DFT results

According to B2GP-PLYP-D3(BJ)//ωB97X-D3(BJ), gaseous VCpF⁻ (quintet, anion of: (cyclopentadienyl)fluorovanadium) (remark: the singlet is spin-contaminated, so the true gap may differ much; a ground state's spin is unsure; the ion is at best metastable) has a quintet-to-singlet electronic energy change of 0.21 eV.